Simulation summary

A (001)-oriented surface of As4 Be1 Ge2 Zn1 (I-4) (half a layer of ZnGe termination above 2 As, from the bulk band edges) was studied in r²SCAN, where its conduction band minimum below the vacuum level equals 3.57 eV.
The (101) surface of anti-Ruddlesden-Popper Sr4P2O (I4/mmm) (ending in Sr over P, from the bulk band edges) was studied in r2SCAN+rVV10, where its conduction band minimum below the vacuum level equals 1.13 eV.